Computed values

## beta-Ga2O3 (space group C2/m, No. 12), P-on-O substitution (PO), on the O site with 4 Ga neighbours at a mean 2.01 Å, and after taking an electron on the O site with 3 Ga neighbours at a mean 1.87 Å, net spin 0 μB at charge +7 and 1 μB at charge +6
r2SCAN meta-GGA results
remark: it has rearranged away from the named sites; the same atoms are lower as another defect; one charge is never the lowest (negative U); an unsure charge correction; one vibration describes it poorly; from an extrapolated curve; such barriers missed their lab check, and real ones can be far lower
classical electron-capture energy barrier from the crossing of the configuration-coordinate curves, initial charge +7: 0.01 eV
electron capture barrier from Marcus theory (initial charge state +7): 0.00 eV

## bixbyite In2O3 (space group Ia-3), Hf on In's site next to N on O's site, charge 0, C1 symmetry, local vibrational mode: the only one
r2SCAN meta-GGA results
remark: its lab check passed, but had no case like this
harmonic wavenumber ν̃: 718 1/cm
harmonic vibrational frequency with the defect's ¹⁴N replaced by ¹⁵N: 702 1/cm

## IrH(CO)4* → Ir(CO)4* + H* on Ir(111) precovered with 5.8 NH/nm², 1.03 nm² surface supercell
harmonic transition-state theory on r2SCAN+rVV10//rev-vdW-DF2 results
remark: the same calculation in rev-vdW-DF2 missed its lab check on clean surfaces' barriers; the layer rearranges into a higher form than its reference, and a lower one may exist; may be too fast, as any rise to the separated fragments isn't counted
common logarithm of the reaction probability per surface collision from the gas phase at 300 °C, layer blocking not included: 0.0

## Al(C2H5)(acac) adsorbed on Al/Cu-terminated θ-CuAl2(101), acac: acetylacetonate
rev-vdW-DF2 results
remark: this method missed its lab check
ΔE_form (ref. Al(s), CH4(g), H2O(g), H2(g)): 3.52 eV

## bare InN(0001)-2×2 surface with In adatoms, neutral Sb atom on N's site, surface cell area 1.30 nm²
r2SCAN+rVV10 results
remark: includes a rearrangement of the surface
q_Bader(Sb), fourth atomic layer: -0.82 e

## SiO2/Si3N4, Si atom (bonded to 4 N at 1.66 to 1.85 Å; 2.8 Å from the defect's centre; 4.5 Å into the amorphous Si3N4 from the other interface) at a Si dangling bond (backed by three N) with Sb in place of the Si (charge +1; spin moment 1 μB; 6.7 Å into the amorphous Si3N4 from the interface) in a stack
HSE06 hybrid DFT results
remark: one small model of the interface
ground-state intrinsic atomic orbital (IAO) charge on the silicon atom: 1.44 e

## diamond (C), substitutional Sc atom (ScC), total magnetic moment 1 μB for q = 0 and 0 μB for q = -1
DD-r2SCAN results
remark: a lower electronic state was found; such values missed their lab check
vertical emission energy for radiative capture of an electron by the defect in charge state 0: 3.00 eV
vertical excitation energy from the defect level to the CBM, initial charge state -1: 3.97 eV
vertical emission energy for recombination of a valence band hole with the defect in charge state -1: 1.62 eV
vertical photoionisation energy for hole release from charge state 0: 2.59 eV

## C-doped Pca2₁ HfO2 with C substituting on 1.56% of the anion sublattice and compensating O vacancies on 1.56% of O sites, mechanically free, Hf32CO62 cell, lowest of the unconstrained pathways found for reversing the polarization of 32 formula units
HSE06 on r2SCAN+rVV10 geometries results
calculated energy band gap (at the transition state): 4.32 eV

## Si(111), with one Br on each top Si atom, etch step (*Si)3SiBr + MeOH(g) → (*Si)3Si(OCH3) + HBr(g) (MeOH replacing Br), 1.15 nm² cell
transition-state theory on HSE06-D3(BJ)//r2SCAN+rVV10 results
remark: r2SCAN+rVV10 missed its lab check on barriers
base-10 logarithm of the reaction rate in s⁻¹ per unoccupied site, starting from the gaseous reactant at 1 Torr and 25 °C: -41.0
base-10 logarithm of the reaction rate in s⁻¹ per unoccupied site, starting from the gaseous reactant at 1 Torr and 250 °C: -23.5
base-10 logarithm of the reaction rate in s⁻¹ per unoccupied site, starting from the gaseous reactant at 1 Torr and 600 °C: -14.1
log₁₀[k(25 °C)/s⁻¹] for reaction from the adsorbed complex: -34.6
log₁₀[k(250 °C)/s⁻¹] for reaction from the adsorbed complex: -15.9

## α-cristobalite SiO2(101) slab bearing 4.9 single silanols (≡Si-OH) per square nanometer of surface, band of the Hf-O stretch of OH bonded to Hf (mixed with the bend of OH bonded to Hf; the 3rd highest in wavenumber of 3 such; 2 modes per cell) at the reacting site before the step Hf-O-H* + GaMe3 → Hf-O-GaMe2* + CH4 (earlier: HfCl4 binds at O-H and loses Cl as HCl, then H2O replaces the grafted group's Cl with OH, releasing HCl (three times)), 1.6 nm² supercell
DFT (PBEsol) results
bond length averaged over the stretching bonds: 2.028 Å

## rutile GeO2 (P42/mnm) with Cl on 1.04% of the O sites (7.5×10²⁰ cm⁻³), periodic array of neutral dopants, at the undoped r2SCAN lattice, no spin-orbit coupling
r2SCAN meta-GGA results
remark: not checked against measurements
cell volume times rms matrix element of the dopant potential between conduction states separated by 0.62 Å⁻¹ and lying 1.07 eV from the band edge: 87 eV Å³

## diffusion of the pair of substitutional S and a vacancy on Co sites along the coincidence interface of Si-terminated CoSi2(111) with Ta-terminated WC-type TaN(0001), matched at 7:12 surface cells, rotated by 10.9°, TaN strained by -2.2% and -2.2%
DFT (PBEsol) results
remark: the same calculation in r2SCAN missed its lab check; an idealized interface; the defect's lowest form includes an antisite, and might come apart; a path might leave an antisite behind; a lower path may exist
migration energy along [-101]: 3.39 eV
migration energy along [1-21]: 3.39 eV
lowest-direction migration energy relative to bulk: 1.05 eV
migration barrier in the easiest direction minus the bulk's, plus the segregation energy: -0.31 eV

## polar o-ZrO2 co-doped with cation-site Sc (6.25%) and anion-site H (3.12%), fully relaxed, single Zr30Sc2O62H2 SQS
DFT-LDA results
direction-averaged clamped-strain static permittivity: 24.0
low-frequency dielectric constant along [100], the long axis, at constant strain: 20.7
ε_22(0), electronic plus ionic, at fixed strain: 25.6
static dielectric constant along the polar c axis at fixed strain: 25.6

## bare α-Al2O3(1-102), ordered monolayer of the thiol C12H26S (R-SH → RS* + H*, R = dodecyl, H* on a surface anion), 4.11 molecules per nm², 1 per cell
r2SCAN+rVV10 on rev-vdW-DF2 geometries results
remark: this kind of calculation missed its lab check; such changes were mostly too negative
work function shift relative to the uncoated surface, from the vacuum potential step in the absence of band bending: 0.32 eV

## Ta at an Pd site in a-Pd80Si20, avg. over sites
r2SCAN meta-GGA results
remark: this method missed its lab check; a learned potential made the glass; some hops differ from the host atom's; sites were chosen for an easy hop of the host's atom
ΔQ relative to Pd self-diffusion (ΔE_m − E_b, vacancy mechanism, E_b > 0 for attraction): 0.34 eV

## vitreous TiO2, reaction Ti-O + H2S → Ti-SH + H-O of one molecule with one Ti-O bond, for one representative 1.94 Å Ti–O bond, attacked Ti coordinated by 6 O, leaving O by 3 Ti, at 113° and 134° to the breaking bond
rev-vdW-DF2 on r2SCAN+rVV10 geometries results
remark: the same calculation in r2SCAN+rVV10 missed its lab check on reaction energies; a learned potential made the glass; other bonds change too; the search is unsure in glasses with a metal; the molecule splits at another bond first
reaction energy ΔE referenced to the isolated molecule and the bare glass, negative if favorable: 1.75 eV

## atomic chlorine (one atom) on free-standing pristine ML 1H-MoS2, saddle-point configuration for penetration
HSE06-D3(BJ) on r2SCAN+rVV10 geometries results
remark: bonds of the sheet break open; new bonds form within the sheet
M_tot (spin): 1 Bohr magnetons
size of the largest atomic magnetic moment antiparallel to the main moment, integrated over its PAW sphere: 0.57 Bohr magnetons
largest site-projected magnetic moment, absolute value within its PAW sphere: 0.65 Bohr magnetons
calculated zone-center energy gap in a periodic sheet of 81 atoms: 0.80 eV

## clean Si0.5Ge0.5(100)-p(2×2) with buckled dimers, reacted AlMe2Cl (split into CH3AlCl (on Ge and Si) and CH3 (on Si)), surface concentration Γ = 0.82 nm⁻²
r2SCAN on r2SCAN+rVV10 geometries results
remark: one random arrangement of the alloy; other products may be lower
change in vacuum level on adsorption (after minus before): -0.59 eV

## SiBr2* → SiBr* + Br* step on ZrSi2(021) with Si termination and axes c < a < b
optB88-vdW//rev-vdW-DF2 results
remark: the same calculation in rev-vdW-DF2 missed its lab check
activation barrier relative to the adsorbed reactant: 0.19 eV
apparent activation energy relative to the gas-phase reactant: -2.14 eV

## Ti at the Σ5 (210)[001] symmetric tilt grain boundary in bcc W, one solute atom per 0.90 nm²
DFT (PBEsol) results
remark: the same calculation in r2SCAN missed its lab check
segregation energy at the most stable site, relative to a substitutional site in bulk W (negative = favorable segregation): 0.01 eV

## hydroxylated monoclinic HfO2(001) surface (7.6 bridging OH/nm²), As atom (bonded to 3 H, and to Hf of the surface) of intact adsorbed AsH3, surface concentration Γ = 0.95 nm⁻²
HSE06 ΔSCF on r2SCAN+rVV10 geometries results
remark: not checked against measurements
As 3d5/2 BE shift from As with 3 bonded H neighbors in AsH3 vapor: -0.74 eV

## Si dangling bond (backed by three O) with B in place of the Si near the interface of SiO2 on Si0.75Ge0.25(001) strained to Si, at a depth of 3.6 Å in amorphous SiO2 from interface 2
HISS results
remark: one site in one model; not checked against measurements
passivation reaction energy (negative if exothermic) exchanging atoms with α-rhombohedral B and Si (Fermi level at mid-gap of Si0.75Ge0.25): -0.99 eV

## In2O3 (cubic, Ia-3) with a substitutional Sc content of 4.8×10²⁰/cm³ (1.56% of In lattice sites), periodic supercell, dopant charge state q = 0, site next to 6 O, undoped r2SCAN cell parameters, site point group 2, SOC not included
r2SCAN meta-GGA results
remark: not checked against measurements; another form is close in energy, and other methods may prefer it
ratio of free-carrier concentration in the host bands to dopant concentration: 0.00

## Si/Ce co-doped tetragonal ZrO2 (P42/nmc) with 3.12% Si and 3.12% Ce on the cation sites, fully relaxed, single Zr30SiCeO64 SQS
r2SCAN+rVV10 results
average QTAIM atomic charge of Si: 3.30 e
average QTAIM atomic charge of Zr: 2.70 e
average QTAIM atomic charge of Ce: 2.42 e
average QTAIM atomic charge of O: -1.35 e

## hexagonal Ru (space group P63/mmc, No. 194), pair of substitutional copper (replacing ruthenium) and interstitial nitrogen atoms, 96-site supercell, pair separation 2.02 Å, 2 common host neighbors, N coordinated by 5 Ru
r2SCAN meta-GGA results
excess relaxation volume of the pair over the two separated defects combined: -0.5 Å^3
greatest distance moved by a host atom: 0.11 Å
Bader charge on Cu: 0.22 e
d_min(Cu-Ru): 2.55 Å
offset Δr(Cu) from the lattice site: 0.14 Å
Bader charge on N: -1.09 e

## metathesis reaction MoH3Cl + AlH3 → MoH4 + AlH2Cl in the gas phase
ωB97M-V//ωB97X-D3(BJ) results
remark: not checked against measurements
enthalpy of reaction at 298 K: -6.1 kJ mol⁻¹
reaction Gibbs energy Δ_rG at 100 °C and 1 bar: -5.0 kJ mol⁻¹
reaction Gibbs energy Δ_rG at 200 °C and 1 bar: -4.7 kJ mol⁻¹
reaction Gibbs energy Δ_rG at 300 °C and 1 bar: -4.3 kJ mol⁻¹
reaction Gibbs energy Δ_rG at 400 °C and 1 bar: -3.9 kJ mol⁻¹

## the aqueous cleavage of the Si-H bond of Si(OH)3-H by acid hydrolysis with H3O⁺, 3 further explicit waters, etchant at 1 mol/L, associative path
DLPNO-CCSD(T)/CBS//B3LYP-D4 plus ωB97M-V/SMD solvation results
remark: this method missed its lab check; probably too high, as the hydronium must stay beside the bond
Gibbs energy of activation at 25 °C taken as the largest increase from the reactants or any preceding minimum: 127.7 kJ mol⁻¹
log10 of the Eyring rate constant per bond (s⁻¹) at 25 °C and 1 M etchant: -9.6

## rhombohedral Bi2Te3 (space group R-3m), Sc on Bi's site, in the growth that favours it most, with chemical potentials relative to the elements of -2.94 eV for Sc and 0 eV for Bi
r2SCAN+rVV10 with HSE06 band edges results
remark: not checked against measurements
defect formation energy at the valence band maximum (q = +2): 0.91 eV
defect formation energy at the valence band maximum (q = 0): 0.19 eV
defect formation energy with E_F halfway between the VBM and CBM: 0.19 eV

## Ca and Hf co-doped wurtzite Al0.75Sc0.25N (4.17% and 4.17% of cation sites, respectively), zero pressure, single Al32Sc12Hf2Ca2N48 SQS realization, lowest switching path found with all atoms free to move independently, 48 f.u.
HSE06 on r2SCAN+rVV10 geometries results
remark: not checked against measurements
ferroelectric switching barrier: 62.8 meV per formula unit

## the reaction SiH2I2* → SiH2I* + I* on Si-terminated C54-TiSi2(111) precovered with 15.4 F per nm², 1.36 nm² cell
rev-vdW-DF2 results
remark: this method missed its lab check on clean surfaces' barriers; the layer has a lower arrangement that the search missed; the surface itself rearranges; counts from the reactant's rearranged layer; the top may be too high, as its layer is in a higher form than the reactant's; may include a further rebuilding of the surface
apparent activation energy relative to the gas-phase reactant: 1.97 eV

## an O vacancy near the interface of HfO2/SiO2 on Si(001), 0.9 Å into the amorphous HfO2 from interface 3, the second interface of SiO2 with HfO2, at a site bonded to 2 Hf + 1 Si, Fermi level at the VBM of Si, against O2 molecules
HISS results
remark: one site in one model; includes a wider rearrangement of the stack; its rebonding leaves an atom further out short of a bond; not converged with the cell's size; a lower structure may be missing; not checked against measurements
defect formation energy in charge state +2: 4.53 eV

## O diffusion along the W(110)/N-terminated TiN(111) coincidence interface, domain-matched at 14:13 surface unit cells, 0.8° twist, TiN carrying strains of 0.8% and -2.2%
RPBE results
remark: the same calculation in r2SCAN missed its lab check; an idealized interface
substitutional O energy relative to the most stable O site there: 0.00 eV
excess energy of O on an interstitial site over the most favorable O configuration there: 0.28 eV